Simulation summary

SrPbZrTiO6 [Pmm2] by DFT-PBE (remark: doubtful: the cell and its end members may not have kept one structure) → excess enthalpy over a mechanical mixture of P4mm Pb2ZrTiO6 and P4mm Sr2ZrTiO6 1.756 meV/atom